DFT results

| Formula | System | Theory | Remark | Result |
|---|---|---|---|---|
| adsorbed HF on Al/Ir-terminated IrAl(110) | - | r2SCAN+rVV10//rev-vdW-DF2 | the same calculation in rev-vdW-DF2 missed its lab check | adsorption energy, with more negative values meaning stronger binding -0.31 eV |
| amorphous multicomponent oxide with In, Ga and Zn cations in a mole ratio of 4:2:3 | O atom (bonded to 2 In and 1 Ga; 2.32 Å from the defect) at interstitial H (charge -1; as H on metal; nearest metals In at 1.8 Å, In at 2.0 Å, Ga at 2.1 Å, In at 2.6 Å and In at 3.5 Å) | HSE06 on r2SCAN geometries | such values missed their lab check; a learned potential made the glass; usually not the lowest form at this charge | ¹⁷O NMR quadrupolar coupling parameter C_Q 4.35 MHz |